Computed values

r²SCAN run on amorphous 2:1:1 indium-gallium-zinc oxide, O atom (bonded to 3 In and 1 Zn; 2.87 Å from the defect) at interstitial H (charge +1; as a hydroxyl; nearest metals Ga at 2.3 Å, Zn at 2.5 Å, In at 2.7 Å, Ga at 2.7 Å and Zn at 2.8 Å) (remark: not checked against measurements; a learned potential made the glass; without the cell's charged background, about 0.2 eV higher per unit of positive charge; with the core hole its sign may differ) finished: initial-state O 1s binding-energy shift (relative to its element's mean in the defect-free film) = 0.17 eV, initial-state O 1s binding-energy shift (relative to the same atom without the defect) = 0.06 eV
r²SCAN run on a-InGaZnO4 (low density, 5.53 g/cc), O atom (bonded to 2 In and 1 Ga; 2.76 Å from the defect) at an O vacancy holding two H (charge 0; as two H on metals; the missing O was bonded to 3 In and 1 Ga; nearest metals Ga at 1.9 Å, In at 2.3 Å, In at 2.4 Å, In at 2.8 Å and In at 3.6 Å) (remark: not checked against measurements; a learned potential made the glass; includes a lasting rearrangement of the glass; with the core hole its sign may differ) finished: initial-state O 1s binding-energy shift (relative to its element's mean in the defect-free film) = -0.22 eV, initial-state O 1s binding-energy shift (relative to the same atom without the defect) = 0.01 eV
r²SCAN run on amorphous In-Ga oxide (In:Ga = 1:1), O atom (bonded to 2 In and 2 Ga; 3.56 Å from the defect) at interstitial H (charge -1; as a hydroxyl; nearest metals Ga at 2.4 Å, Ga at 2.4 Å, Ga at 2.6 Å, In at 2.9 Å and In at 3.1 Å) (remark: not checked against measurements; a learned potential made the glass; it may ionize in a larger cell; metals trap two of the electrons, and in HSE06 such forms are almost never as stable as charge +1; includes a lasting rearrangement of the glass; without the cell's charged background, about 0.2 eV higher per unit of positive charge; with the core hole its sign may differ) finished: initial-state O 1s binding-energy shift (relative to its element's mean in the defect-free film) = 0.56 eV, initial-state O 1s binding-energy shift (relative to the same atom without the defect) = 0.33 eV
r²SCAN run on amorphous 1:4:1 indium-gallium-zinc oxide, O atom (bonded to 2 In and 1 Ga; 2.78 Å from the defect) at interstitial H (charge -1; as H on metal; nearest metals In at 1.9 Å, In at 2.0 Å, Zn at 2.8 Å, In at 2.9 Å and Ga at 3.2 Å) (remark: not checked against measurements; a learned potential made the glass; usually not the lowest form at this charge; without the cell's charged background, about 0.2 eV higher per unit of positive charge; with the core hole its sign may differ) finished: initial-state O 1s binding-energy shift (relative to its element's mean in the defect-free film) = -1.00 eV, initial-state O 1s binding-energy shift (relative to the same atom without the defect) = -0.06 eV
r²SCAN run on amorphous In-Zn-O with In:Zn = 1:3, O atom (bonded to 2 In and 2 Zn; 2.97 Å from the defect) at an O vacancy holding one H (charge +1; as H on metal; the missing O was bonded to 2 In and 2 Zn; nearest metals In at 2.1 Å, Zn at 2.2 Å, In at 2.5 Å, Zn at 2.7 Å and Zn at 2.7 Å) (remark: not checked against measurements; a learned potential made the glass; without the cell's charged background, about 0.2 eV higher per unit of positive charge; with the core hole its sign may differ) finished: initial-state O 1s binding-energy shift (relative to its element's mean in the defect-free film) = 0.40 eV, initial-state O 1s binding-energy shift (relative to the same atom without the defect) = 0.11 eV
r²SCAN run on amorphous 5:1:3 indium-gallium-zinc oxide, O atom (bonded to 2 In and 1 Zn; 1.71 Å from the defect) at interstitial H (charge +1; as a hydroxyl; nearest metals Zn at 2.4 Å, In at 2.6 Å, Ga at 2.6 Å, In at 2.8 Å and In at 3.1 Å) (remark: not checked against measurements; a learned potential made the glass; without the cell's charged background, about 0.2 eV higher per unit of positive charge; with the core hole its sign may differ) finished: initial-state O 1s binding-energy shift (relative to its element's mean in the defect-free film) = 0.05 eV, initial-state O 1s binding-energy shift (relative to the same atom without the defect) = 0.11 eV
r²SCAN run on amorphous 4:1:1 indium-gallium-zinc oxide, O atom (bonded to 2 In, 1 Ga and 1 Zn; 2.45 Å from the defect) at interstitial H (charge -1; as H on metal; nearest metals Zn at 1.8 Å, In at 1.8 Å, In at 2.8 Å, Ga at 2.9 Å and In at 3.0 Å) (remark: not checked against measurements; a learned potential made the glass; usually not the lowest form at this charge; without the cell's charged background, about 0.2 eV higher per unit of positive charge; with the core hole its sign may differ) finished: initial-state O 1s binding-energy shift (relative to its element's mean in the defect-free film) = -0.49 eV, initial-state O 1s binding-energy shift (relative to the same atom without the defect) = -0.04 eV
r²SCAN run on amorphous 1:2:1 indium-gallium-zinc oxide, O atom (bonded to 1 In, 1 Ga and 1 Zn; 2.92 Å from the defect) at an O vacancy holding one H (charge -1; as H on metal; the missing O was bonded to 1 Ga and 3 Zn; nearest metals Zn at 1.7 Å, Zn at 1.8 Å, Zn at 2.3 Å, Ga at 2.8 Å and In at 3.5 Å) (remark: not checked against measurements; a learned potential made the glass; metals trap two of the electrons, and in HSE06 such forms are almost never as stable as charge +1; without the cell's charged background, about 0.2 eV higher per unit of positive charge; with the core hole its sign may differ) finished: initial-state O 1s binding-energy shift (relative to its element's mean in the defect-free film) = 0.17 eV, initial-state O 1s binding-energy shift (relative to the same atom without the defect) = 0.04 eV
r²SCAN run on amorphous 2:1:2 indium-gallium-zinc oxide, O atom (neighbours Ga at 1.91 Å (which has 5 O), Zn at 1.94 Å (4 O), In at 2.07 Å (6 O)), quenched, defect-free, sample ID 1 (remark: not checked against measurements; a learned potential made the glass) finished: initial-state O 1s binding-energy shift (relative to its element's mean in the defect-free film) = -0.15 eV